DFT results

At the r²SCAN on HSE06 geometries level, the complex formed by Be at a substitutional site and Ge at a substitutional site (Be_C–Ge_C) in cubic diamond (carbon) (charge -1, spin 1/2, about C3v symmetry, nucleus: C with 3 C at 1.51 to 1.53 Å and 1 Be at 1.61 Å, 2.52 Å from the atom with the most spin, mean of 3 alike) (remark: in a test radical the isotropic part was over 25% off the all-electron value) shows an isotropic ¹³C hyperfine coupling a of 25.3 MHz and an axial ¹³C hyperfine coupling b (A∥ = a + 2b) of 8.73 MHz.